{"compound": "SrCaHgAs2", "space_group": "Cmc21", "system": "(110) surface, 12.7 Å film", "method": "PBEsol", "calculated band gap [eV]": 0.6}
{"compound": "MgHgSe2", "space_group": "I-42d", "system": "(110) surface, 8.5 Å film", "method": "HSE12", "calculated band gap [eV]": 2.6}
{"compound": "MgZn₃Se₂Te₂", "space_group": "Cmm2", "method": "HSE06", "calculated band gap [eV]": 2.0}
{"compound": "LiLaRhSi₂", "space_group": "F222", "method": "r2SCAN", "calculated band gap [eV]": 0.0}